Computed values

Q: What does PET-OMAD-S+D3(BJ) (machine-learned potential) give for a (110)-oriented rock salt barium telluride surface (14.7 Å thick film)?
A: The surface energy σ is 0.72 J/m².

Task: estimate the PET-OMat-S+D3(BJ) (machine-learned potential) result for a (100)-oriented In2GaP3 surface (I-4m2, #119) (6.1 Å thick film).
Answer: surface energy σ 0.89 J/m²